r2SCANh run on PdSb2Sr3 in #62 finished: net magnetization = 0.00 μB/atom
r2SCANh run on LiAg7Zn16Al8O32 in I-42m finished: V/N = 11.9 Å³ per atom
DFT-r2SCAN run on Hf2CBi in P63/mmc, (0001) surface (remark: on the Hf side of (0001), with the saddle 0.66 eV below the gas) finished: activation barrier E_a for dissociative adsorption of NH3(g) calculated with the r2SCAN functional = 0.00 eV
DFT-HSE06 run on magnesium hafnate in #140 finished: calculated band gap = 3.55 eV
DFT-r2SCAN run on GeLa2Ni4P3 in #99 finished: calculated density = 7.08 g/cm3, ΔE vs. competing phases = 34 meV/atom, atomisation energy per atom = 5.03 eV atom⁻¹, density of states at the Fermi level = 0.46 per eV per atom
DFT-r2SCAN run on Ca2MgO3 in #164 finished: ion-clamped dielectric constant (r²SCAN) = 3.45
DFT-r2SCAN run on Hf3O8Sn in #1 finished: E_ST(h⁺) = 0.61 eV, STH level depth = 1.70 eV, energy level above the VBM of a hole self-trapped on O = 1.70 eV
r2SCAN+U run on Ba7Cu4La16O40Pt4Sr in #12 finished: calculated density = 7.38 g/cm3, ΔE vs. competing phases = 9 meV/atom
DFT-r2SCAN run on Ti3VC2Sb2 in P3m1 finished: net magnetization = 0.00 μB/atom
r2SCAN+U run on Bi16Ni7O48Ti in #12 finished: modulus of rigidity (G) = 68 GPa, E = 178 GPa
DFT-HSE06 run on O8SnSr6 in #225 finished: net magnetization = 0.00 μB/atom
DFT-r2SCAN run on perovskite GdO3Ti, (121) surface finished: surface energy γ = 1.36 J/m^2
r2SCAN+rVV10 run on In6Te7 in P21/m finished: formation energy from the elements = -0.38 eV atom⁻¹
DFT-r2SCAN run on alpha-magnesium orthogermanate finished: ion-clamped dielectric constant (r²SCAN) = 3.00
DFT-r2SCAN run on Cu3Se3Tl in #148 finished: modulus of rigidity (G) = 13 GPa, E = 34 GPa
r2SCAN+rVV10 run on Bi24Sb7Se48Tc in #8 finished: formation energy from the elements = -0.36 eV atom⁻¹
HSE06+D3 run on KCdCl3 in Pnma finished: calculated smallest direct band-gap energy E_g,dir = 5.28 eV, calculated E_g^SOC = 5.10 eV, calculated density = 3.45 g/cm3, ΔE vs. competing phases = -31 meV/atom [expt.: density 3.33 g/cm³ (E24)]
DFT-r2SCAN run on GaO6RuSr2 in #12, (31-2) surface finished: surface energy γ = 1.35 J/m^2
DFT-r2SCAN run on HfOZr in #14 finished: calculated density = 10.16 g/cm3, ΔE vs. competing phases = 23 meV/atom, atomisation energy per atom = 6.90 eV atom⁻¹, density of states at the Fermi level = 0.28 per eV per atom
DFT-r2SCAN run on CdHgTe2 in #115, (001) surface finished: surface energy γ = 0.13 J/m^2
DFT-r2SCAN run on B2CrTa2 in #127, (110) surface, without spin polarization finished: surface energy γ = 3.95 J/m^2
DFT-r2SCAN run on Hf2IrAl8 in P4/mmm finished: net magnetization = 0.00 μB/atom
the study of a defect (r2SCAN+rVV10, against HSE06's band edges) run on Al4As4CdS in #160, V_S defect finished: defect formation energy E_f (E_F at midgap, most favorable chemical potentials) = 1.35 eV
DFT-r2SCAN run on BaCr2O4 in #59 finished: elongation of the equilibrium morphology = 1.03, Wulff shape flatness = 1.058, Wulff area fraction of the main facet family = 33 %, Wulff-averaged surface energy = 1.15 J/m^2, formation energy of a 5-nanometer particle = -2.505 eV atom⁻¹, Wadell sphericity of the Wulff polyhedron = 0.92
r2SCAN+rVV10 run on SSe35W18 in #156 finished: V/N = 20.6 Å³ per atom
DFT-r2SCAN run on C2Mn3 in #167, S_i defect finished: change in cell volume induced by one extra sulfur atom = 11.8 Å³, change in total magnetization of the cell upon insertion of one S atom = -2.11 μ_B
DFT-r2SCAN run on Hf6Cu7Zn16 in Fm-3m finished: formation energy from the elements = -0.24 eV atom⁻¹
DFT-r2SCAN run on In2K3Te4 in #58 finished: modulus of rigidity (G) = 9 GPa, E = 24 GPa
DFT-r2SCAN run on Ru2Ir3 in C2/c finished: V/N = 13.9 Å³ per atom
r2SCAN+rVV10 run on Cd2SSe in #156 finished: calculated density = 5.23 g/cm3, ΔE vs. competing phases = 7 meV/atom, atomisation energy per atom = 2.86 eV atom⁻¹
DFT-r2SCAN run on beta-AlCaF6Na finished: high-frequency relative permittivity = 1.91, lowest zone-center optical phonon frequency = 58 cm-1, highest Γ-point phonon frequency including LO–TO splitting = 675 cm-1
DFT-r2SCAN run on CaLaFeSnO6 in Pc, (111) surface finished: surface energy γ = 1.26 J/m^2